RPBE ΔSCF on r2SCAN+rVV10 geometries predicts that a surface Ta atom (bonded to 5 N, and to O of the adsorbate; 0.6 Å below the adsorbate-free surface's top heavy atom) beside intact adsorbed H2O2 on bare cubic TaN(100), distorted (coverage 0.65 per nm²) (remark: its lab check passed, but had no case like this; the thin slab distorts; the surface is metastable, as it has a lower form; the slab is probably too thin, so it may be 0.4 eV off; its calibration, in a metal, may not carry over; at best metastable, as a reacted form is lower) has a core-level Ta 4f7/2 binding energy (from the Fermi level, calibrated to one measured line) of 23.74 eV.